Computed values

At the LAK + Landauer transport level, bcc-Mo(110)/F/bcc-Mo(110) with an interfacial F areal density of 3.6 nm⁻² (layers listed bottom to top, close-packed directions aligned) (remark: the same calculation in r2SCAN missed its lab check on sharp joins of pure metals; an idealized interface) shows a resistance–area product (RA) of 0.409 fΩ m², an average probability of electron reflection of 31.4 % and a conductance per area from the Landauer formula of 0.7665 ×10¹⁵ S/m².

At the PBEsol + Landauer transport level, the Σ9(771)/(-5-57)[1-10] asymmetric tilt GB in fcc Rh (remark: the same calculation in r2SCAN missed its lab check) shows a resistance–area product (RA) of 0.423 fΩ m², an average electron reflection coefficient, incident from the (771) grain of 49.7 %, an average electron reflection coefficient, incident from the (-5-57) grain of 48.1 % and a conductance per area from the Landauer formula of 1.155 ×10¹⁵ S/m².

According to PBEsol + Landauer transport, the CsCl-type IrAl(110)–Cl–CsCl-type IrAl(110) junction with 7.9 Cl atoms per nm² (layers listed bottom to top, close-packed directions aligned) (remark: the same calculation in r2SCAN missed its lab check on sharp joins of pure metals; an idealized interface) has a resistance–area product (RA) of 10.1 fΩ m², an average probability of electron reflection of 76.5 % and a conductance per area from the Landauer formula of 0.07565 ×10¹⁵ S/m².

According to r²SCAN + Landauer transport, the Σ59 (3 3 10)[1-10] symmetric tilt grain boundary in bcc Nb (remark: this method missed its lab check) has a resistance–area product (RA) of 0.761 fΩ m², an average probability of electron reflection of 59.2 % and a conductance per area from the Landauer formula of 0.7786 ×10¹⁵ S/m².

At the r²SCAN + Landauer transport level, the Si-terminated fluorite CoSi2(111) / 7 atomic planes of N-terminated rock-salt TaN(111) / Si-terminated fluorite CoSi2(111) junction (stack listed bottom to top, 9:13:9 surface unit cells, maximum strain 0.4%, twist between close-packed rows of successive crystals 14° then 14°, leads aligned) (remark: this method missed its lab check on sharp joins of pure metals; an idealized interface; may not be converged) shows a resistance–area product (RA) of 8.68 fΩ m², an average probability of electron reflection of 87.8 % and a conductance per area from the Landauer formula of 0.1011 ×10¹⁵ S/m².

According to PBEsol + Landauer transport, the hcp Ru(0001)/12.3 Si atoms per nm²/hcp Ru(0001) junction (layers listed bottom to top, close-packed directions aligned) (remark: the same calculation in r2SCAN missed its lab check on sharp joins of pure metals; an idealized interface; a lower structure may exist) has a resistance–area product (RA) of 1.23 fΩ m², an average probability of electron reflection of 67.5 % and a conductance per area from the Landauer formula of 0.5486 ×10¹⁵ S/m².

At the r²SCAN + Landauer transport level, the MnP-type NiSi(010) / 4 atomic planes of bcc Ta(110) / MnP-type NiSi(010) junction (listed from the bottom up, matched at 3:11:3 surface cells, strained by up to 1.1%, each crystal's close-packed rows turned from the last one's by 7° then 7°) (remark: this method missed its lab check on sharp joins of pure metals; an idealized interface; a lower structure may exist) shows a resistance–area product (RA) of 3.31 fΩ m², an average probability of electron reflection of 65.1 % and a conductance per area from the Landauer formula of 0.1966 ×10¹⁵ S/m².

According to r²SCAN + Landauer transport, the bcc W(110) / about 10 Å of melt-quenched Ta2N / bcc W(110) junction (the lowest in energy of 3 small samples, listed from the bottom up, close-packed rows parallel) (remark: this method missed its lab check on sharp joins of pure metals; a learned potential made the glass; the film is partly ordered) has a resistance–area product (RA) of 3.98 fΩ m², an average probability of electron reflection of 76.1 % and a conductance per area from the Landauer formula of 0.1913 ×10¹⁵ S/m².